{"compound": "amorphous InGaZnO4 of low density (4.75 g/cm³)", "system": "In atom (neighbours O at 2.17, 2.18, 2.20 and 2.30 Å; nearest metal Zn at 3.07 Å; 5.39 Å from the defect) with the most spin in its sphere at an O vacancy (charge +1; the missing O was bonded to 1 In, 1 Ga and 2 Zn; nearest metals Ga at 2.0 Å, In at 2.1 Å, Zn at 2.7 Å, Zn at 2.8 Å and In at 3.3 Å)", "method": "HSE06 on r2SCAN geometries", "remark": "not checked against measurements; a learned potential made the glass; this method's Ga and In couplings were 30 to 70% too small in two measured radicals; the isotropic part lacks core polarization; this form is never the stable one in HSE06", "¹¹⁵In isotropic hyperfine coupling constant [MHz]": 3921, "¹¹⁵In hyperfine coupling tensor principal component (smallest in magnitude) [MHz]": 3862, "principal value of A(¹¹⁵In) with the second-largest magnitude [MHz]": 3865, "¹¹⁵In HFCC (largest-magnitude principal component) [MHz]": 4037}